Calculated properties

surface decomposition of CH3N(CH2)CCH2* to CH2CN(CH2)CH2* + H* on the Si termination of NiSi2(111) by optB88-vdW//rev-vdW-DF2 (remark: the same calculation in rev-vdW-DF2 missed its lab check; the barrier may be too low, as DFT didn't follow the whole path) -> energy barrier for the surface reaction from the adsorbed initial state 0.91 eV
surface decomposition of CH2OH* to CHOH* + H* on the Si termination of NbSi2(10-12) by RPBE//rev-vdW-DF2 -> energy barrier for the surface reaction from the adsorbed initial state 0.96 eV
the reaction HCOOH* → CHOH* + O* on Co(0001) by rev-vdW-DF2 (remark: this method missed its lab check; the barrier may be far too high, as the path may not begin at the reactant's lowest pose) -> energy barrier for the surface reaction from the adsorbed initial state 0.74 eV, apparent activation energy relative to the gas-phase reactant 0.09 eV
the reaction Ti(CH3CH(CH3)O)3(CH3C(CH3)O)* → Ti(CH3CH(CH3)O)3* + CH3C(CH3)O* on Si-terminated C54-TiSi2(111) by rev-vdW-DF2 (remark: this method missed its lab check) -> energy barrier for the surface reaction from the adsorbed initial state 0.75 eV
the reaction SiHF* → SiH* + F* on Si-terminated Mo5Si3(110) by optB88-vdW//rev-vdW-DF2 (remark: the same calculation in rev-vdW-DF2 missed its lab check) -> energy barrier for the surface reaction from the adsorbed initial state 0.83 eV
scission of CH3NHCH2* into CH3NHCH* and H* on the (100) face of the δ phase of Ni2Si terminated by Ni (axes b < a < c) by rev-vdW-DF2 (remark: this method missed its lab check) -> energy barrier for the surface reaction from the adsorbed initial state 0.74 eV
loss of one H atom from adsorbed IrH(CO)3 to the Ir(111) surface, leaving Ir(CO)3* and H* by RPBE//rev-vdW-DF2 -> energy barrier for the surface reaction from the adsorbed initial state 0.12 eV
surface reaction Al(C2H5)3F* → Al(C2H5)3* + F* on the Al-terminated γ-TiAl(110) surface by r2SCAN+rVV10//rev-vdW-DF2 (remark: the same calculation in rev-vdW-DF2 missed its lab check; the surface itself rearranges; DFT didn't follow the whole path; the slab's lower magnetic state isn't used) -> energy barrier for the surface reaction from the adsorbed initial state 0.89 eV
Mo(CH2CCH2)(ads) → Mo(ads) + CH2CCH2(ads) on Mo(321) by optB88-vdW//rev-vdW-DF2 (remark: the same calculation in rev-vdW-DF2 missed its lab check) -> energy barrier for the surface reaction from the adsorbed initial state 0.76 eV
the reaction SiH2CH2CHCH2* → SiHCH2CHCH2* + H* on Co/Si-terminated CoSi(100) by rev-vdW-DF2 (remark: this method missed its lab check; the top lies below the separated reactants or products) -> energy barrier for the surface reaction from the adsorbed initial state 0.20 eV
HN(CH3)2* dissociation to N(CH3)2* + H* on the NiSi(111) surface exposing both Ni and Si by optB88-vdW//rev-vdW-DF2 (remark: the same calculation in rev-vdW-DF2 missed its lab check) -> energy barrier for the surface reaction from the adsorbed initial state 0.80 eV, apparent activation energy relative to the gas-phase reactant -0.75 eV
reaction TaH3(cyclo[CCHCHCHCH])(Cp)* → TaH3(Cp)* + cyclo[CCHCHCHCH]* on Si-terminated TaSi2(10-12) by optB88-vdW//rev-vdW-DF2 (remark: the same calculation in rev-vdW-DF2 missed its lab check; the barrier may be too low, as DFT didn't follow the whole path) -> energy barrier for the surface reaction from the adsorbed initial state 0.55 eV
the reaction cyclo[CH(O)CHCHCHCHCH]* → C6H6* + O* on Ru(0001) by optB88-vdW//rev-vdW-DF2 (remark: the same calculation in rev-vdW-DF2 missed its lab check) -> energy barrier for the surface reaction from the adsorbed initial state 0.43 eV
reaction cyclo[C(CH3)(SiH2)CHCHCHCH]* → (MeCp)* + SiH2* on Sc/Si-terminated ScSi(010) (axes c < a < b) by r2SCAN+rVV10//rev-vdW-DF2 (remark: the same calculation in rev-vdW-DF2 missed its lab check; the program warned about an electronic state) -> energy barrier for the surface reaction from the adsorbed initial state 0.43 eV
decomposition of an adsorbed C6 chain to adsorbed CCCCC and a carbon adatom on silicon-terminated Mo3Si(110), chain-C6: a chain of bare carbon atoms by RPBE//rev-vdW-DF2 -> energy barrier for the surface reaction from the adsorbed initial state 1.06 eV
adsorbed-state dissociation Hf(N(CH3)2)(NH3)* → Hf(NH3)* + N(CH3)2* on HfN(100) terminated by both Hf and N by r2SCAN+rVV10//rev-vdW-DF2 (remark: the same calculation in rev-vdW-DF2 missed its lab check; the program warned about an electronic state) -> energy barrier for the surface reaction from the adsorbed initial state 1.27 eV